Ca3PBr3 (Pm-3m), Cu replacing Ca, doped with 8.33% copper
functional: GGA-PBEsol
remark: doubtful: the moment doesn't fit the electron count, so bands are partly filled on this k-mesh
total spin magnetic moment of the cell: 0.786 μB
maximum spin magnetic moment on a single atom: 0.255 μB

sulfur(VI) oxide (P21/c), Fe replacing S, 1 out of 8
functional: optPBE-vdW
total spin magnetic moment of the cell: 2 μB
maximum spin magnetic moment on a single atom: 1.160 μB

GeBi2Te4 (R-3m), Pd replacing Ge, 1 out of 4
functional: MVS
total spin magnetic moment of the cell: 1.999 μB
maximum spin magnetic moment on a single atom: 0.759 μB

fergusonite yttrium orthotantalate (C2/c), Cr replacing Y, 1 out of 4
functional: MS0
total spin magnetic moment of the cell: 3 μB
maximum spin magnetic moment on a single atom: 2.818 μB

ε-InSe (P-6m2), Mo substituting for Se (site 1 of 2), 1 in 16
functional: optB88-vdW+U
total spin magnetic moment of the cell: 4 μB
maximum spin magnetic moment on a single atom: 3.052 μB

B2 rhodium aluminide (Pm-3m), Mo replacing Al, 1 out of 16
functional: WC
remark: doubtful
total spin magnetic moment of the cell: 2.004 μB

Al2InN3 (R3), Sn replacing Al (site 2 of 2), 1 out of 8
functional: HSE
remark: doubtful
total spin magnetic moment of the cell: 0.500 μB
maximum spin magnetic moment on a single atom: 0.110 μB

V2WTaSe8 (Imm2), Sc replacing vanadium, 1 out of 4
functional: HSE06+D3(BJ)
total spin magnetic moment of the cell: 3.739 μB
maximum spin magnetic moment on a single atom: 1.228 μB

V2PtTe6, Sb replacing Te (next to 1 Pt and 2 V) in a sheet, 1 out of 18
functional: r²SCAN
remark: doubtful
total spin magnetic moment of the cell: 8.895 μB

Al10MgO16 (R3m), N replacing O (site 1 of 8), 1 out of 16
functional: LDA
total spin magnetic moment of the cell: 1 μB
maximum spin magnetic moment on a single atom: 0.663 μB

cupric molybdate-III, Se replacing Cu, 1 out of 4
functional: AM05
remark: not the ground state
total spin magnetic moment of the cell: 1 μB
maximum spin magnetic moment on a single atom: 0.342 μB

BiTlNa2I6 (R3), neutral I monovacancy (site 1 of 2), supercell of 30 atoms
functional: r2SCAN+D3(BJ)
total spin magnetic moment of the cell: 1 μB
maximum spin magnetic moment on a single atom: 0.393 μB

SnSi9 (I-4), neutral interstitial Si, supercell of 30 atoms
functional: r²SCAN
remark: doubtful: the moment doesn't fit the electron count, so bands are partly filled on this k-mesh
total spin magnetic moment of the cell: 0.559 μB
maximum spin magnetic moment on a single atom: 0.061 μB

V5S8 (C2/m), Co substituting for V (site 1 of 3), 1 in 10
functional: optPBE-vdW
remark: doubtful: the moment doesn't fit the electron count, so bands are partly filled on this k-mesh
total spin magnetic moment of the cell: 8.833 μB
maximum spin magnetic moment on a single atom: 1.607 μB

HCrO2 (Cc), neutral interstitial H, supercell of 32 atoms
functional: r2SCAN+rVV10
remark: doubtful: the cell isn't fully relaxed
total spin magnetic moment of the cell: 0.413 μB
maximum spin magnetic moment on a single atom: 2.805 μB

chalcopyrite CuBSe2 (I-42d), Ge replacing Cu, 1 out of 10
functional: AM05
total spin magnetic moment of the cell: 0.921 μB
maximum spin magnetic moment on a single atom: 0.193 μB

melilite-type MgBa2Ge2O7, Cl replacing O (next to 1 Ge), 1 out of 14
functional: r2SCAN+D3(BJ)
total spin magnetic moment of the cell: 1 μB
maximum spin magnetic moment on a single atom: 0.142 μB

cobalt metaborate (C2/c), Ga replacing Co, doped with 25% gallium
functional: GGA-PBEsol
remark: not the ground state
total spin magnetic moment of the cell: 8 μB
maximum spin magnetic moment on a single atom: 2.416 μB

cuprite red copper oxide, Sb replacing Cu, 1 out of 16
functional: LDA
remark: doubtful
total spin magnetic moment of the cell: 0.006 μB

RhNaK2H6 (P-3m1), Ca replacing K, 1 out of 12
functional: HSE
remark: doubtful
total spin magnetic moment of the cell: 0.500 μB
maximum spin magnetic moment on a single atom: 0.043 μB

Al2GaInN4 (P-42c), neutral Ga monovacancy, supercell of 32 atoms
functional: r2SCAN+rVV10
total spin magnetic moment of the cell: 1 μB
maximum spin magnetic moment on a single atom: 0.206 μB

LuLiSTe (P3m1), I replacing Te, 1 out of 9
functional: vdW-DF-cx
remark: doubtful
total spin magnetic moment of the cell: 0.223 μB
maximum spin magnetic moment on a single atom: 0.019 μB

In6Te2Se3S (P3m1), Sn replacing In (site 6 of 6), 1 out of 18
functional: N12
remark: doubtful
total spin magnetic moment of the cell: 0.173 μB
maximum spin magnetic moment on a single atom: 0.022 μB

CoPt5 (Amm2), neutral Pt vacancy (site 1 of 5), 36-atom cell
functional: HSE
total spin magnetic moment of the cell: 22.36 μB
maximum spin magnetic moment on a single atom: 2.540 μB